nitrogen-doped polar orthorhombic ZrO₂ (space group Pca2_1), N on 3.12% of anion sites, compensating V_O on 1.56% of O sites, (111) film, 0% biaxial, Zr₃₂O₆₁N₂ cell, coherent reversal (tetragonal pathway)
functional: r²SCAN+rVV10
volume per cation site (at the transition state): 33.95 Å³
calculated band gap (at the transition state): 3.77 eV

polar Pca2₁ ZrO₂ with cation-site fractions of 6.25% Y and 3.12% W, no applied stress, Zr₂₉Y₂WO₆₄ quasirandom supercell (one configuration), homogeneous reversal via polar-spacer layer interchange
functional: r²SCAN+rVV10
volume per cation site (at the transition state): 34.25 Å³
calculated band gap (at the transition state): 3.15 eV

t-phase HfO₂ (P42/nmc) with 6.25% Ba (cation-site basis) and 3.12% compensating O vacancies (O-site basis), in-plane lattice fixed to the polar phase's (111) plane at 0% biaxial strain, most stable orientation of this phase, one Hf₃₀Ba₂O₆₂ special quasirandom structure
functional: r²SCAN+rVV10
remark: the tetragonal cell is distorted, and is tetragonal only on average
volume per cation site: 33.92 Å³
mean in-plane stress (positive if tensile): 0.8 GPa

polar Pca2₁ ZrO₂ with cation-site fractions of 3.12% Ba and 6.25% Nb, stress-free, one Zr₂₉Nb₂BaO₆₄ SQS, homogeneous ferroelectric reversal, oxygen shifting across the cation planes via the Pbcm phase
functional: r²SCAN+rVV10
volume per cation site (at the transition state): 33.57 Å³
calculated band gap (at the transition state): 3.51 eV